Simulation summary

r2SCAN+rVV10 run on Mo2SeS3 [P-6m2] finished: formation energy = -0.92 eV/atom
r2SCAN+rVV10 with HSE06 band edges run on Zn2SnSe4 [I-4], Zn on the Sn site (Zn(Sn)) (remark: further charges may be stable) finished: unpaired electron number in the q = -1 state = 1, unpaired electron number in the q = -2 state = 0.00
r2SCAN with HSE06 band edges run on HfO2 [Pca21], B at the O position (B(O)), Wyckoff position 4a (0.13, 0.43, 0.36) (remark: further charges may be stable) finished: (3+/2+) level relative to the valence band maximum = 3.61 eV, (3+/2+) level's depth below the conduction band minimum = 2.47 eV, (2+/+) level relative to the valence band maximum = 3.85 eV, (2+/+) level's depth below the conduction band minimum = 2.23 eV, (+/0) level relative to the valence band maximum = 3.92 eV, (+/0) level's depth below the conduction band minimum = 2.17 eV
HSE06 run on InGa3Sb4(210) surface [P-43m], top layer half a plane of InGa, then Sb, from the bulk band edges finished: ionisation energy = 4.69 eV
r2SCAN run on FeMo3S4(010) surface [P-1], top layer FeS, then S finished: surface energy γ = 0.40 J/m^2
r2SCAN+rVV10 run on Nd3Au3Bi4 [I-43d], (211) surface, ending in Bi over Nd and, on the other side, ending in Nd over Bi finished: avg. surface energy γs = 1.07 J/m^2, isotropic part of the mean tensile surface stress = 0.9 N/m
r2SCAN+rVV10 run on Ge0.75Pb0.25Se [Pnma], random alloy finished: atomic volume = 25.2 A^3/atom
r2SCAN with HSE06 band edges run on Cu2Al2TeSe3 [C2], Si at the Al position (Si(Al)), growth conditions most conducive to defect formation finished: energy of formation for net charge +1 with the electron chemical potential at the VBM = 0.06 eV, energy of formation for net charge 0 with the electron chemical potential at the VBM = 1.63 eV, energy of formation for net charge -1 with the electron chemical potential at the VBM = 3.28 eV